DFT results

DFT-r2SCAN run on polar orthorhombic (Pca21) ZrO2 with Al on 6.25% of the cation sites and F on 3.12% of the anion sites, stress-free, single Zr30Al2O62F2 special quasirandom structure, lowest-barrier path found without constraints for polarization reversal in 32 formula units (remark: not checked against measurements) finished: polarization reversal barrier = 31.2 meV per formula unit